According to PBE0, MgBe2Cl6 [C2] has a bandgap calculated with the PBE0 hybrid functional of 7.95 eV.
According to PBE0, FrGaO6Si2 [C222_1] has a bandgap calculated with the PBE0 hybrid functional of 6.78 eV.
At the PBE0 level, Ra2SrCl6 [P-62m] shows a bandgap calculated with the PBE0 hybrid functional of 6.42 eV.
According to PBE0, Cl4Cs2Sr [I-42d] has a bandgap calculated with the PBE0 hybrid functional of 6.86 eV.
According to PBE0, FOSc [P2_1/m] has a bandgap calculated with the PBE0 hybrid functional of 7.17 eV.